formula	space group	system	theory	remark	result	expt.
ZrSi2O6	P-31m	-	r²SCAN	-	calculated smallest direct gap 4.491 eV	-
Na2BrI	R-3m	-	AM05	-	calculated smallest direct gap 3.324 eV	-
BaCuSbSe3	P21/m	-	HSE06	-	calculated smallest direct gap 1.425 eV	-
YSc2In2N5	C2/m, no. 12	-	HSE06	-	calculated smallest direct gap 2.600 eV	-
Mg3MoP4	Pmn21, no. 31	-	r²SCAN	-	calculated smallest direct gap 1.081 eV	-
CdZn3Hg2S5Se	Cm, no. 8	-	r²SCANh+SOC	-	calculated smallest direct gap 1.421 eV	-
HfS2	R-3m, no. 166	-	HISS	-	calculated smallest direct gap 3.340 eV	-
KAgZn3O4	Cm, no. 8	+0.8% isotropic strain within the (010) plane	rev-vdW-DF2	-	calculated smallest direct gap 0.275 eV	-
Sn3Si2Ge	Imm2, no. 44	(001) in-plane biaxial strain of -1.5%, no out-of-plane cell relaxation	LDA	doubtful: the gap is so narrow that the bands may be crossed or inverted	calculated smallest direct gap 0.224 eV	-
RbBrF2	R-3m, no. 166	-2.25% isotropic strain within the (0001) plane	HSE06	-	calculated smallest direct gap 4.588 eV; energy relative to the unstrained cell 1.542 meV/atom; mean in-plane stress, positive in tension -0.406 GPa	-
SiSn	P63mc, no. 186	-2% isotropic strain within the (0001) plane	r²SCANh	-	calculated smallest direct gap 1.452 eV; energy relative to the unstrained cell 11.04 meV/atom; mean in-plane stress, positive in tension -3.375 GPa	-
Ca2SSe	R-3m, no. 166	uniaxial strain ∥ [0001]: +1.5%	MS-PBEl	-	calculated smallest direct gap 3.436 eV	-
thortveitite-type In2Ge2O7	C2/m	-	HSE06	-	calculated smallest direct gap 3.892 eV	band gap = 4.43 eV
SrGe2Br6	C2/m, no. 12	-	SOGGA	-	calculated smallest direct gap 2.557 eV	-
TiPdGe	F-43m	-1.5% biaxial strain in the (110) plane	PBEsol	-	calculated smallest direct gap 1.405 eV	-
3C-SiC	-	-	GLLB-SC	-	calculated smallest direct gap 5.611 eV	smallest direct gap = 6.0 eV (cubic, 300 K)
Li2TlI3	P-4m2, no. 115	-	PBE0	-	calculated smallest direct gap 4.527 eV	-
RbCdCl3	P63/mmc, no. 194	-	PBEsol	-	calculated smallest direct gap 3.479 eV	-
Al5P4Sb	I-4, no. 82	-3% isotropic strain within the (001) plane	HSE06	-	calculated smallest direct gap 2.041 eV	-
SnPt3S8	C2/m, no. 12	-	HSE06+D3(BJ)	-	calculated smallest direct gap 1.661 eV	-
AgAl2S3I	Cm, no. 8	-	HSE06	-	calculated smallest direct gap 2.915 eV	-
B2PAs	P-4m2, no. 115	pressure: 8 GPa	HSE06	-	calculated smallest direct gap 1.948 eV	-
InGa4P5	R3m, no. 160	-	rev-vdW-DF2	-	calculated smallest direct gap 0.785 eV	-
As4S3O	P1, no. 1	(001) in-plane biaxial strain of +3%, no out-of-plane cell relaxation	N12-SX	-	calculated smallest direct gap 1.122 eV	-
CaMgSe2	P4/mmm, no. 123	-	r²SCAN	-	calculated smallest direct gap 2.108 eV	-
CaSc2ZrO6	R3, no. 146	applied [11-20]–[0001] shear of +3.6%	r²SCAN0	-	calculated smallest direct gap 7.305 eV	-
Li5NBr2	Immm	at 12 GPa	TASK	-	calculated smallest direct gap 3.587 eV	-
HgZn3S4	P3m1, no. 156	-	DD-RSH-CAM	-	calculated smallest direct gap 2.403 eV	-
In3GaSe2S2	Cm, no. 8	-	HSE06+D3(BJ)	-	calculated smallest direct gap 2.159 eV; hole mass (harmonic mean over directions) 0.351 m_e; shear modulus (Hill average) 23.30 GPa; Young's modulus (Hill average) 58.34 GPa; Poisson's ratio (Hill average) 0.252	-
Al3P2As	P3m1	+1.5% uniaxial strain along [1-100], other dimensions held	PBEsol	-	calculated smallest direct gap 2.203 eV	-
CdHg2Zn3Se6	Pmm2	-	PBE0-1/3	-	calculated smallest direct gap 2.403 eV	-
YAuTe2	R-3m, no. 166	-	HSE06	-	calculated smallest direct gap 2.235 eV	-